{"compound": "HfTa3N4", "space_group": "#123", "method": "PBE", "crystal density [g/cm^3]": 14.67, "average nearest-neighbor distance [Å]": 2.204, "a-axis lattice constant [Å]": 3.148, "c-axis length [Å]": 8.879, "⟨dNN⟩ (Ta site, 6-fold coordination) [Å]": 2.223}